r2SCAN+U predicts that monoclinic Cs3FeI3Br2F in Pc, no. 7 has a highest magnetic moment on any atom of 3.67 μB, a saturation magnetic polarisation Js of 0.00 T and an energy of the lowest non-ferromagnetic order relative to the ferromagnetic state of -4.1 meV per magnetic atom.

r2SCAN+U predicts that orthorhombic BaNi2HfO6 in Pmna, no. 53 has a highest magnetic moment on any atom of 1.75 μB, a saturation magnetic polarisation Js of 0.00 T, a magnitude of the spin polarisation of the Fermi-level density of states of 91 % and an energy of the lowest non-ferromagnetic order relative to the ferromagnetic state of -7 meV per magnetic atom.